DFT results

H at the Rh(111)/β-Si$_3$N$_4$(0001) coincidence interface, Γ = 1/1.56 atoms/nm², 25:3 interface supercell, twisted by 30°, Si$_3$N$_4$ lattice strained 2% and 2%
functional: r²SCAN
remark: not checked against measurements; an idealized interface, with no sites tried inside the Si3N4
min E$_{seg}$ vs. interstitial solute in bulk Rh (E$_{seg}$ < 0: segregation favored): -0.74 eV